Calculated properties

Calculations on MgCrP2O7 [C2, #5] with hybrid DFT (HSE06) yield a formation energy per atom of -2.46 eV atom⁻¹. With r2SCAN+rVV10, we obtain for Mg2Cd2Te3Se [Cm] a formation energy per atom of -0.85 eV atom⁻¹. With rev-vdW-DF2, we obtain for α-NaFeO2-type SrHfN2 a formation energy per atom of -1.56 eV atom⁻¹. With DFT (r2SCAN), we obtain for TbMn4Al8 [I4/mmm] a formation energy per atom of -0.37 eV atom⁻¹.